Computed values

Within RPA on RPBE's orbitals, for r2SCAN+rVV10's lowest face, Re2 Sc2 Ta2 W3 (I4/mmm) is found to have a surface energy γ (RPA) of 1.02 J/m². Al1 Cu1 Li1 (P3m1) was studied in RPA on RPBE's orbitals, for r2SCAN's lowest face, where its surface energy γ (RPA) equals 0.88 J/m². Within RPA on RPBE's orbitals, for r2SCAN's lowest face, Nb1 P1 (P63/mmc) is found to have a surface energy γ (RPA) of 2.00 J/m². Within RPA on RPBE's orbitals, for r2SCAN's lowest face, Al1 Cu1 Li1 Mg1 (F-43m) is found to have a surface energy γ (RPA) of 1.06 J/m². Within RPA on RPBE's orbitals, for r2SCAN+rVV10's lowest face, ordered GaAs0.25P0.75 (P-43m) is found to have a surface energy γ (RPA) of 1.01 J/m². Within RPA on RPBE's orbitals, for r2SCAN's lowest face, Sr2TeF2 (I4/mmm) is found to have a surface energy γ (RPA) of 0.54 J/m². Within RPA on RPBE's orbitals, for r2SCAN's lowest face, Pt2 Re1 W1 (Pmm2) is found to have a surface energy γ (RPA) of 2.92 J/m². Within RPA on RPBE's orbitals, for r2SCAN's lowest face, Al1 Cu1 Ni2 (I4/mmm) is found to have a surface energy γ (RPA) of 2.09 J/m². Within RPA on RPBE's orbitals, for PBEsol's lowest face, ZrTiSi (I4/mmm) is found to have a surface energy γ (RPA) of 2.11 J/m². Ir1 Ti2 (I4/mmm) was studied in RPA on RPBE's orbitals, for r2SCAN's lowest face, where its surface energy γ (RPA) equals 2.54 J/m². Al1 Os2 Ta1 (Fm-3m) was studied in RPA on RPBE's orbitals, for r2SCAN's lowest face, where its surface energy γ (RPA) equals 3.44 J/m². Mg1 O1 (P63/mmc) was studied in RPA on RPBE's orbitals, for r2SCAN's lowest face, where its surface energy γ (RPA) equals 1.56 J/m². Within RPA on RPBE's orbitals, for r2SCAN's lowest face, Li2Ni2Ga3 (R-3m) is found to have a surface energy γ (RPA) of 0.89 J/m². Within RPA on RPBE's orbitals, for r2SCAN+rVV10's lowest face, Ge1 Tc2 V1 (Fm-3m) is found to have a surface energy γ (RPA) of 2.67 J/m². Within RPA on RPBE's orbitals, for r2SCAN's lowest face, cubic BaSnO3 (Pm-3m) is found to have a surface energy γ (RPA) of 1.34 J/m². Within RPA on RPBE's orbitals, for r2SCAN's lowest face, TaZn2Ga (P4/mmm) is found to have a surface energy γ (RPA) of 1.81 J/m². Within RPA on RPBE's orbitals, for r2SCAN's lowest face, TaMo (Pm-3m) is found to have a surface energy γ (RPA) of 3.20 J/m². Al2 Li1 Ru1 (P4/mmm) was studied in RPA on RPBE's orbitals, for r2SCAN's lowest face, where its surface energy γ (RPA) equals 1.06 J/m². Within RPA on RPBE's orbitals, for r2SCAN+D4's lowest face, Bi1 Se1 (R3m) is found to have a surface energy γ (RPA) of 0.18 J/m². Within RPA on RPBE's orbitals, for r2SCAN+rVV10's lowest face, Ba1 C1 N2 (R-3m) is found to have a surface energy γ (RPA) of 0.39 J/m². Within RPA on RPBE's orbitals, for r2SCAN's lowest face, Ni3Cd2Al2 (I4/mmm) is found to have a surface energy γ (RPA) of 0.96 J/m². Ir1 Si1 Y2 (Amm2) was studied in RPA on RPBE's orbitals, for r2SCAN's lowest face, where its surface energy γ (RPA) equals 1.25 J/m². Within RPA on RPBE's orbitals, for r2SCAN's lowest face, CrB-type HfAl (Cmcm) is found to have a surface energy γ (RPA) of 1.93 J/m². Within RPA on RPBE's orbitals, for r2SCAN's lowest face, B2 W1 (R-3m) is found to have a surface energy γ (RPA) of 3.21 J/m². Heusler Ni2ZnGe was studied in RPA on RPBE's orbitals, for r2SCAN's lowest face, where its surface energy γ (RPA) equals 1.29 J/m². Within RPA on RPBE's orbitals, for r2SCAN's lowest face, ordered Ta0.5Nb0.5N (P-6m2) is found to have a surface energy γ (RPA) of 3.25 J/m². Al2 Nb1 Zn1 (P4/mmm) was studied in RPA on RPBE's orbitals, for r2SCAN's lowest face, where its surface energy γ (RPA) equals 1.36 J/m². B5 V2 (C2/m) was studied in RPA on RPBE's orbitals, for r2SCAN's lowest face, where its surface energy γ (RPA) equals 1.95 J/m². Within RPA on RPBE's orbitals, for r2SCAN's lowest face, Al1 Ga1 Ta1 Zn1 (Pmmm) is found to have a surface energy γ (RPA) of 1.08 J/m². B6O (R-3m) was studied in RPA on RPBE's orbitals, for r2SCAN's lowest face, where its surface energy γ (RPA) equals 2.98 J/m². Within RPA on RPBE's orbitals, for r2SCAN's lowest face, Heusler Cu2HfAl (Fm-3m) is found to have a surface energy γ (RPA) of 2.08 J/m². Within RPA on RPBE's orbitals, for r2SCAN's lowest face, C2 Co1 Lu1 (Amm2) is found to have a surface energy γ (RPA) of 1.84 J/m².